Computed values

crystal & system & method & remark & sliding barrier [meV per unit cell] & sliding barrier per area [meV/Å²] \\
\hline
bilayer of α-In2Se3-type Ga2S3 (fourfold side down) on α-In2Se3-type Ga2S3 (fourfold side up) sliding from AcBbA BcCaB to AcBbA CaAbC stacking & stacking sequence read from the bottom up, capital letters denote anions & optB86b-vdW & not checked against measurements; sensitive to the choice of valence shells; a change to the β form may be easier than sliding & 14.40 & 1.276 \\